First-principles data

When Ba2ZnSbO6 [Fm-3m] is calculated with HSE, the average DOS within approximately ±0.2 eV of the Fermi level is 0.845 states/eV per atom.

When Na2Cu2ZrSe4 [C2/m] (on the lattice of Na2Cu2ZrS4) is calculated with HLE17, the average DOS within approximately ±0.2 eV of the Fermi level is 0.063 states/eV per atom.